Calculated properties

PBEsol predicts that CdHgZn2Se4 (I-4) has a wavenumber of the lowest-lying optical phonon at the Brillouin zone centre (negative if imaginary) of 37.72 cm-1. PET-OMAD-S+D3(BJ) (machine-learned potential) predicts that HfSSe (P3m1) (under biaxial strain of +1% in the (0001) plane) has a wavenumber of the lowest-lying optical phonon at the Brillouin zone centre (negative if imaginary) of 21.03 cm-1. HSE06 gives TlScF6 (R-3) (at 15 GPa) a wavenumber of the lowest-lying optical phonon at the Brillouin zone centre (negative if imaginary) of 33.55 cm-1. PET-OMat-S+D3(BJ) (machine-learned potential) gives Cu₂MgTiS₂Se₂ (Fmm2) a wavenumber of the lowest-lying optical phonon at the Brillouin zone centre (negative if imaginary) of 49.13 cm-1. HSE06 gives Na₂HgSiS₂Se₂ (Fmm2) a wavenumber of the lowest-lying optical phonon at the Brillouin zone centre (negative if imaginary) of 31.30 cm-1. r²SCAN predicts that ordered AlP₀.₅Sb₀.₅ (P3m1) (uniaxially strained by -1.5% along [112̄0]) has a wavenumber of the lowest-lying optical phonon at the Brillouin zone centre (negative if imaginary) of 74.96 cm-1, an average κ_L at 300 K of 36.40 W/(m K), a basal-plane (⊥ c) lattice thermal conductivity at T = 300 K of 42.15 W/(m K), a κ_ph ∥ c at 300 K of 24.90 W/(m K) and a mean phonon thermal conductivity κ_ph at 300 K, excluding phonon-isotope scattering of 37.28 W/(m K). LDA predicts that CO2 (P42/mnm) (at 4 GPa) has a wavenumber of the lowest-lying optical phonon at the Brillouin zone centre (negative if imaginary) of 152.6 cm-1. PBEsol predicts that D022 VAl3 (I4/mmm) (+2.25% shear strain between [100] and [001]) has a wavenumber of the lowest-lying optical phonon at the Brillouin zone centre (negative if imaginary) of 220.3 cm-1. PET-OMAD-S (machine-learned potential) gives GaAl₅P₃As₃ (P3m1) a wavenumber of the lowest-lying optical phonon at the Brillouin zone centre (negative if imaginary) of 42.46 cm-1, an average κ_L at 300 K of 29.70 W/(m K), a basal-plane (⊥ c) lattice thermal conductivity at T = 300 K of 34.23 W/(m K), a κ_ph ∥ c at 300 K of 20.63 W/(m K) and a mean phonon thermal conductivity κ_ph at 300 K, excluding phonon-isotope scattering of 29.89 W/(m K). PBEsol predicts that Au5In (P-62m) has a wavenumber of the lowest-lying optical phonon at the Brillouin zone centre (negative if imaginary) of 49.34 cm-1, a phonon-limited basal-plane resistivity at 300 K of 8.898 micro-ohm cm, a c-axis electron-phonon resistivity at 300 K of 5.820 micro-ohm cm, an electron-phonon coupling constant λ of 0.366 and a conduction-electron mean free path at 300 K of 14.04 nm. r²SCAN predicts that Co₃Cu (P4/mmm) has a wavenumber of the lowest-lying optical phonon at the Brillouin zone centre (negative if imaginary) of 146.8 cm-1. PBEsol predicts that YNaSSe (Cmmm) has a wavenumber of the lowest-lying optical phonon at the Brillouin zone centre (negative if imaginary) of 53.79 cm-1, an ε_∞ (isotropic average) of 6.508 and a zero-frequency electronic refractive index (directional average) of 2.551. r²SCAN predicts that MgCd₂Zn₅Te₈ (P3m1) has a wavenumber of the lowest-lying optical phonon at the Brillouin zone centre (negative if imaginary) of 16.57 cm-1, an average κ_L at 300 K of 5.033 W/(m K), a basal-plane (⊥ c) lattice thermal conductivity at T = 300 K of 5.760 W/(m K), a κ_ph ∥ c at 300 K of 3.578 W/(m K) and a mean phonon thermal conductivity κ_ph at 300 K, excluding phonon-isotope scattering of 5.184 W/(m K). PBEsol predicts that RaMgPH (P3m1) (-1% biaxial strain in the (0001) plane) has a wavenumber of the lowest-lying optical phonon at the Brillouin zone centre (negative if imaginary) of 124.6 cm-1, an ε_∞ (isotropic average) of 7.914, a zero-frequency electronic refractive index (directional average) of 2.813 and a birefringence n_∥ − n_⊥ relative to the optic axis of -0.070. PBEsol gives ordered Sc₀.₇₅Ga₀.₂₅N (I4/mmm) (under an applied pressure of 2.5 GPa) a wavenumber of the lowest-lying optical phonon at the Brillouin zone centre (negative if imaginary) of 115.8 cm-1. r²SCAN gives Ta₂WSiC₄ (P3m1) (under biaxial strain of +1.6% in the (0001) plane) a wavenumber of the lowest-lying optical phonon at the Brillouin zone centre (negative if imaginary) of 59.44 cm-1.